[r²SCAN+rVV10] β-Si3N4(0001) (6.0 NH2/nm², 6.0 NH/nm²), surface N atom (bonded to 2 H and 2 Si; donating 2 H bonds to N; 1.4 Å below the adsorbate-free surface's top heavy atom) beside intact adsorbed GeCl4, adsorbate coverage of 0.67 per nm² (remark: a bond of the surface opens): interatomic distance between bonded N and H atoms = 1.05 Å, min. N-Si bond distance = 1.81 Å, longest N–Si bond = 1.82 Å, d_min(H···N) as H-bond donor = 1.77 Å